DFT results

When CaP2O4H4 (#15) is calculated with vdW-DF-C09, the computed largest energy gap near the Fermi level is 5.582 eV and the computed HOMO-LUMO energy gap ΔEHL is 5.582 eV.